DFT results

crystal, symmetry, case, method, result
CaMgZn₂In, "I4̄m2, tetragonal", -, DFT-r2SCAN, density of states within about 0.2 eV of the Fermi energy 0.454 states/eV per atom
PdB₃, "P6̄m2, hexagonal", -, DFT (LDA), density of states within about 0.2 eV of the Fermi energy 0.305 states/eV per atom; Fermi velocity averaged over the Fermi surface 5.547 10⁵ m/s
Mg3Au2Ag, P4/mmm, on the lattice of Mg3Ir2Ag, PBEsol+SOC, density of states within about 0.2 eV of the Fermi energy 0.257 states/eV per atom
Ca₄CuZn, "P4/mmm, tetragonal", -, HSEsol, density of states within about 0.2 eV of the Fermi energy 0.749 states/eV per atom